According to r2SCAN meta-GGA, cubic strontium fluoride (Fm-3m, cubic) (fluorite structure, uniaxial tension along [100], all other stress components relaxed) (remark: past the first instability in r2SCAN) has a separation of the neighboring fluorine atoms pulled apart most under tensile loading to 17.5% strain of 3.401 Å, a separation of the neighboring fluorine atoms pulled apart most under tensile loading to 20% strain of 3.473 Å, a separation of the neighboring fluorine atoms pulled apart most under tensile loading to 22.5% strain of 3.546 Å, a separation of the neighboring fluorine atoms pulled apart most under tensile loading to 25% strain of 3.618 Å, a separation of the neighboring fluorine atoms pulled apart most under tensile loading to 27.5% strain of 3.690 Å and a separation of the neighboring fluorine atoms pulled apart most under tensile loading to 30% strain of 3.763 Å.